InAl2P2As in #186, Si dopant on an As site (SiAs), on 1 of 8 sublattice sites
functional: HSE06
remark: doubtful: it includes the strain energy of another functional's geometry
energy of substitution: 1.81 eV

CaLa2Zn(001) in #71, film thickness 12.3 Å
functional: HSE06
remark: doubtful: it includes the strain energy of another functional's geometry
γ_surf: 0.98 J/m²

MnRh5Cu2(100) in #139, film thickness 7.5 Å
functional: PBEsol
mean NN distance: 2.562 Å
extent of the slab's atomic coordinates along the surface normal: 5.601 Å
shortest interatomic distance: 2.544 Å

Mg5Au3(100) in #140, film thickness 10.6 Å
functional: r2SCAN+SOC
remark: doubtful: it includes the strain energy of another functional's geometry
γ_surf: 1.16 J/m²

RbAgC2 in P4/mmm, Cs substituting for Rb, 1 in 8
functional: PBEsol
energy of substitution: 0.00 eV

PdAuAg in #5
functional: optB88-vdW
electronic DOS in a window of about ±0.2 eV centered on the Fermi energy: 0.326 states/eV per atom

Hf2ZnSi, (010) surface slab, with a thickness of about 9 Å, orientation given in the ordered crystal's own axes
functional: r²SCAN
computed band-gap energy: 0.00 eV

Fe3PtNi2 in P4/mmm, (110) surface, 3.6 Å film
functional: r²SCAN
total magnetic moment per atom: 1.93 Bohr magnetons per atom

Rb2NaMnO4 in P21/m, (010) surface, 14.9 Å film
functional: PBEsol
largest atomic spin magnetic moment: 1.447 μB

LiCrSe2 in P-3m1, (11-20) surface, 10.9 Å film
functional: LDA+U
ionization potential (IP): 5.50 eV

AgZn2BO4(100) in #121, film thickness 9.5 Å
functional: HSE06
E_vac − E_CBM: 5.14 eV

Ti2CoIr3 in Pmn21
functional: HSE06
remark: doubtful: it relaxed to a cell whose proportions differ from the given one's by over 8%
volume per atom: 13.8 Å³/atom

RhAuCu14 in Amm2, neutral Au-on-Cu antisite (site 1 of 7), 48-atom cell, from the pure elements
functional: PBEsol
E_f: -0.03 eV

Hf2S in #194
functional: r²SCAN
electronic DOS in a window of about ±0.4 eV centered on the Fermi energy: 0.423 states/eV per atom

BaCa4Te5(100) in #12, film thickness 13.1 Å
functional: PET-OMat-S (machine-learned potential)
γ_surf: 0.58 J/m²

SrCaMg4Al4N8 in P1
functional: v2-sregTM
lowest photon energy hν with α ≥ 10 μm⁻¹: 3.565 eV
spectral reflectance at 589 nm: 17.12 %
index of refraction at 589 nm: 2.412
optical extinction coefficient at a wavelength of 589 nm: 0.000
index of refraction at 193 nm: 2.149
optical extinction coefficient at a wavelength of 193 nm: 1.232

Sr4CaO5 in I4/m, (110) surface, 11.3 Å film
functional: HSE06
computed band-gap energy: 3.31 eV

VSiTe in #129, 2D form, 2 layers thick
functional: HSE06+D3(BJ)
electronic DOS in a window of about ±0.2 eV centered on the Fermi energy: 0.398 states/eV per atom

La8Ge5Bi in #82, Ga dopant on a Ge site (GaGe) (site 1 of 2), on 1 of 10 sublattice sites
functional: HSE06
energy of substitution: 0.94 eV

YMoO3 in Pnma, (100) surface, 11.8 Å film
functional: HSE06
remark: not the ground state
computed band-gap energy: 1.21 eV

IrCo7(11-20) in #166, film thickness 6.3 Å
functional: r²SCAN
remark: doubtful: the cells may be in different spin or electronic states, so their differences needn't come from the stated change
electron work function: 4.56 eV

CaPtPdAl2 in #129
functional: LDA
electronic DOS in a window of about ±0.4 eV centered on the Fermi energy: 0.490 states/eV per atom

Nb5IrRh4(110) in #123, film thickness 4.0 Å
functional: HSE06
remark: doubtful: it includes the strain energy of another functional's geometry
γ_surf: 2.59 J/m²

Ti10Si7 in #162
functional: r2SCAN+D3(BJ)-ATM
electronic DOS in a window of about ±0.4 eV centered on the Fermi energy: 0.664 states/eV per atom